DFT results

Ba₂Cu₃LuO₆ in P4/mmm, +2% biaxial strain in the (110) plane, other dimensions held by GGA-PBEsol -> density of states within about 0.4 eV of the Fermi energy 0.423 states/eV per atom, energy difference ΔE with respect to the unstrained lattice 7.768 meV per atom, mean in-plane stress (negative in compression) 4.025 GPa
NbTe₄W in Pmn2₁, -1.2% biaxial strain in the (100) plane by PBE+D3(BJ) -> density of states within about 0.4 eV of the Fermi energy 0.366 states/eV per atom, mean in-plane stress (negative in compression) -1.569 GPa
CoO₄SrY in I4mm by GGA-PBEsol -> density of states within about 0.4 eV of the Fermi energy 0.270 states/eV per atom
TiV2NbO8 in Pm, +6.75% shear strain between [010] and [100] by GGA-PBE -> density of states within about 0.4 eV of the Fermi energy 0.307 states/eV per atom, spin polarization near the Fermi level 60.15 %, maximum local spin moment 1.297 μB, energy difference ΔE with respect to the unstrained lattice 5.250 meV per atom, σ_shear 1.481 GPa
CrO₁₂W₃ in P4/mmm, on the lattice of W3MoO12 by GGA-PBE (remark: doubtful) -> density of states within about 0.4 eV of the Fermi energy 0.322 states/eV per atom
Ru4GePb in P-6 by GGA-PBE -> density of states within about 0.4 eV of the Fermi energy 1.388 states/eV per atom, spin polarization near the Fermi level -5.92 %, maximum local spin moment 0.276 μB
Au₃Ba₂O₇Sc in Pmmm, at 8 GPa by r2SCAN meta-GGA -> density of states within about 0.4 eV of the Fermi energy 0.127 states/eV per atom
ordered Ba₀.₅Sr₀.₅RuO₃ in Pmma, Pmma order with 67% unlike pairs by GGA-PBE (remark: doubtful) -> density of states within about 0.4 eV of the Fermi energy 0.834 states/eV per atom
iridium disulfide (IrS₂) in Pa-3 by PW91 -> density of states within about 0.4 eV of the Fermi energy 0.694 states/eV per atom
AuCuSn₂ in Imm2 by r2SCAN meta-GGA -> density of states within about 0.4 eV of the Fermi energy 0.328 states/eV per atom
CoIr₂RuSi₈ in P2/m, on the lattice of RuCoNi2Si8 by revPBE -> density of states within about 0.4 eV of the Fermi energy 0.354 states/eV per atom
C36 Co₂Nb, +2.4% uniaxial strain along [1-100], other dimensions held by r2SCAN meta-GGA -> density of states within about 0.4 eV of the Fermi energy 1.464 states/eV per atom, energy difference ΔE with respect to the unstrained lattice 8.573 meV per atom, uniaxial stress (tension positive) 9.368 GPa
Au4In7Bi in Amm2, +2.4% biaxial strain in the (100) plane by GGA-PBEsol -> density of states within about 0.4 eV of the Fermi energy 0.372 states/eV per atom
S₄Se₄VW₃ in P-6m2 by DFT-LDA -> density of states within about 0.4 eV of the Fermi energy 0.247 states/eV per atom, maximum local spin moment 0.031 μB
Zr2Ti2Ge3Si5 in C2 by RPBE -> density of states within about 0.4 eV of the Fermi energy 0.357 states/eV per atom
Al₂NbNi₉ in P4/mmm by PW91 (remark: doubtful) -> density of states within about 0.4 eV of the Fermi energy 0.493 states/eV per atom
ordered Mg₀.₅Cd₀.₅In₂Te₄ in F-43m by PBEsol+D3(BJ) -> density of states within about 0.4 eV of the Fermi energy 0.134 states/eV per atom
In₃Rh in P4₂/mnm by GGA-PBEsol -> density of states within about 0.4 eV of the Fermi energy 0.326 states/eV per atom
Cr₃P in I-4, +1.5% biaxial strain in the (001) plane, other dimensions held by DFT-LDA (remark: doubtful: the average over energy may be far from the value at the Fermi level itself, and can even change the other way) -> density of states within about 0.4 eV of the Fermi energy 1.052 states/eV per atom
HfN₂W in P-6, +2.25% biaxial strain in the (0001) plane by LAK -> density of states within about 0.4 eV of the Fermi energy 0.151 states/eV per atom, energy difference ΔE with respect to the unstrained lattice 22.29 meV per atom, mean in-plane stress (negative in compression) 13.36 GPa
MnO₄V in P2₁/c, +0.8% biaxial strain in the (010) plane by GGA-PBE -> density of states within about 0.4 eV of the Fermi energy 0.346 states/eV per atom, spin polarization near the Fermi level 60.24 %, maximum local spin moment 2.743 μB, energy difference ΔE with respect to the unstrained lattice 1.156 meV per atom, mean in-plane stress (negative in compression) 2.331 GPa
ZrTa5C6 in P-3m1, -1% biaxial strain in the (0001) plane by GGA-PBE -> density of states within about 0.4 eV of the Fermi energy 0.300 states/eV per atom, energy difference ΔE with respect to the unstrained lattice 4.393 meV per atom, mean in-plane stress (negative in compression) -6.180 GPa
Pd2Cd in P63/mmc by GGA-PBEsol -> density of states within about 0.4 eV of the Fermi energy 0.662 states/eV per atom
MoPt₂Si₃ in Pmc2₁, -2.25% uniaxial strain along [001], other dimensions held by GGA-PBE -> density of states within about 0.4 eV of the Fermi energy 0.214 states/eV per atom, energy difference ΔE with respect to the unstrained lattice 8.914 meV per atom, uniaxial stress (tension positive) -8.697 GPa
MoO₃S₆W₂ in Cmmm, at 2 GPa by GGA-PBE -> density of states within about 0.4 eV of the Fermi energy 0.304 states/eV per atom
Co₂NbP₂Re in Pmn2₁ by DFT-LDA (remark: doubtful: the average over energy may be far from the value at the Fermi level itself, and can even change the other way) -> density of states within about 0.4 eV of the Fermi energy 0.706 states/eV per atom
AgInNi in P3m1 by GGA-PBEsol -> density of states within about 0.4 eV of the Fermi energy 0.504 states/eV per atom
TaMo3S5Te3 in Pm, +2.4% uniaxial strain along [100] by MS2 -> density of states within about 0.4 eV of the Fermi energy 0.292 states/eV per atom
CuO₆Zn₅ in P3m1 by GGA-PBEsol (remark: doubtful) -> density of states within about 0.4 eV of the Fermi energy 0.244 states/eV per atom, spin polarization near the Fermi level -23.48 %
MgCo3O4 in P2/m, -2.4% uniaxial strain along [010] by GGA-PBEsol -> density of states within about 0.4 eV of the Fermi energy 0.689 states/eV per atom, maximum local spin moment 2.344 μB, energy difference ΔE with respect to the unstrained lattice 3.278 meV per atom, uniaxial stress (tension positive) -5.202 GPa
TaW2MoS8 in Pmm2, on the lattice of TaW2MoSe8 by r2SCAN meta-GGA -> density of states within about 0.4 eV of the Fermi energy 0.235 states/eV per atom
SnTe₂Zn in I4/mcm by GGA-PBEsol -> density of states within about 0.4 eV of the Fermi energy 0.516 states/eV per atom